{"formula": "Ge (Fd-3m) with Pb on 3.12% of the Ge sites (1.4×10²¹ cm⁻³)", "case": "periodic array of neutral dopants, at the undoped r2SCAN lattice, no spin-orbit coupling, conduction band edge taken at L", "xc": "LAK on r2SCAN geometries", "remark": "not checked against measurements", "shift of the valence band edge on doping (aligned at the host's cores) [eV]": 0.091, "spectral weight kept by the valence band edge [%]": 95, "share of the valence band edge on Pb [%]": 5.4, "shift of the conduction band edge on doping (aligned at the host's cores) [eV]": -0.003, "spectral weight kept by the conduction band edge [%]": 95, "share of the conduction band edge on Pb [%]": 3.1}
{"formula": "3C-SiC (F-43m) with P on 3.7% of the Si sites (1.8×10²¹ cm⁻³)", "case": "periodic array of neutral dopants, at the undoped r2SCAN lattice, no spin-orbit coupling", "xc": "LAK on r2SCAN geometries", "remark": "not checked against measurements", "shift of the valence band edge on doping (aligned at the host's cores) [eV]": -0.056, "spectral weight kept by the valence band edge [%]": 98, "share of the valence band edge on P [%]": 0.7, "shift of the conduction band edge on doping (aligned at the host's cores) [eV]": -0.123, "spectral weight kept by the conduction band edge [%]": 99, "share of the conduction band edge on P [%]": 6.1}
{"formula": "Ge-doped InGaZnO4 (R3m, 11.1% of Ga sites substituted, 1.4×10²¹ cm⁻³)", "case": "crystalline, Ga and Zn in distinct layers, ordered neutral dopants, lattice constants fixed at pristine r2SCAN values, SOC neglected", "xc": "TASK on r2SCAN geometries", "remark": "not checked against measurements", "shift of the valence band edge on doping (aligned at the host's cores) [eV]": -0.066, "spectral weight kept by the valence band edge [%]": 98, "share of the valence band edge on Ge [%]": 0.1, "shift of the conduction band edge on doping (aligned at the host's cores) [eV]": -0.192, "spectral weight kept by the conduction band edge [%]": 98, "share of the conduction band edge on Ge [%]": 4.2}
{"formula": "Sb-doped 3C-SiC (F-43m) with 6.25% of the Si sites substituted (3.0×10²¹ cm⁻³)", "case": "without spin-orbit coupling, periodic arrangement of neutral dopant atoms, undoped bulk r2SCAN cell dimensions", "xc": "DFT-r2SCAN", "remark": "not checked against measurements", "shift of the valence band edge on doping (aligned at the host's cores) [eV]": -0.122, "spectral weight kept by the valence band edge [%]": 97, "share of the valence band edge on Sb [%]": 3.1, "shift of the conduction band edge on doping (aligned at the host's cores) [eV]": -0.153, "spectral weight kept by the conduction band edge [%]": 98, "share of the conduction band edge on Sb [%]": 14}